Calculated properties

r2SCAN predicts that M-DyNbO4 has an energy of the cheapest swap of two unlike atoms of 2.63 eV.

r2SCAN+rVV10 predicts that Li2Cu3Ge (R-3m) has a formation energy of -0.15 eV per atom.

r2SCAN+rVV10 predicts that the (001) surface of K3Mg2Cl7 (I4/mmm) has an ionization potential of 6.60 eV.

r2SCAN+rVV10 predicts that the (10-17) surface of Bi2AsSe (R-3m, No. 166) (remark: perhaps lowered by a distortion) has a surface energy of 0.32 J/m².